Computed values

Compound; Symmetry; System; Method; Remark; Result
trigonal LaSnSbSe6; P312; -; GGA-PBEsol; -; "density of states within about 0.2 eV of the Fermi energy 0.294 states/eV per atom; Hill-averaged shear modulus GH 11.53 GPa; Young's modulus (Voigt–Reuss–Hill average) 32.21 GPa; elastic constant C11 77.54 GPa; elastic constant C12 53.77 GPa; elastic constant C13 37.88 GPa"
tetragonal AgCu8; I4/mmm; +2.4% biaxial strain in (001), no Poisson relaxation; BEEF-vdW; doubtful: the k-mesh, or the interpolation on it, may be too coarse; density of states within about 0.2 eV of the Fermi energy 0.304 states/eV per atom
TaZr2Mn; Immm; -; HSE06 hybrid DFT; -; formation enthalpy 0.47 eV/atom
tetragonal Fe3GaAl2; P4/mmm; -; v2-sregTM; -; "density of states within about 0.2 eV of the Fermi energy 1.004 states/eV per atom; spin polarization around the Fermi energy -74.44 %; maximum atom-resolved spin moment 0.845 Bohr magnetons"